When Ag2CuSnS4 (space group I-4) is calculated with r²SCAN+SOC, the formation energy from the elements is -0.33 eV atom⁻¹.
When NiIr2 (space group P-3m1) is calculated with RPA@PBEsol (remark: doubtful: it includes the strain energy of another functional's geometry), the formation energy from the elements is 0.04 eV atom⁻¹.
When Hg3S2Se (space group Cmc21) is calculated with PET-OMat-S+D3(BJ) (machine-learned potential), the formation energy from the elements is -0.18 eV atom⁻¹.
When Ba4AsBr5 (space group Immm) is calculated with AM05, the formation energy from the elements is -2.17 eV atom⁻¹.
We ran optB88-vdW on monoclinic In3AlN2Sb2 (space group Cm) (remark: doubtful: it includes the strain energy of another functional's geometry) and found that its formation energy from the elements is 0.08 eV atom⁻¹.
When rhombohedral Hf2V3Co (space group R-3m) is calculated with optPBE-vdW, the formation energy from the elements is -0.20 eV atom⁻¹.
We ran HSE06 on cubic CuAlC4N4 (space group P-43m) (remark: doubtful: it includes the strain energy of another functional's geometry) and found that its formation energy from the elements is 0.21 eV atom⁻¹.
When monoclinic Ir2SbAsSe2 (space group P21) is calculated with r2SCAN, the formation energy from the elements is -0.55 eV atom⁻¹.